With r2SCAN meta-GGA, we obtain for sulfur replacing aluminum at a Σ9 (221)/[1-10] symmetrical tilt grain boundary in NiAl with the CsCl structure (solute coverage 1.35 atoms/nm²) (remark: not checked against measurements; a lower structure may exist) a ΔE_seg, most stable site, referenced to the like site in bulk NiAl (negative for binding) of -1.67 eV.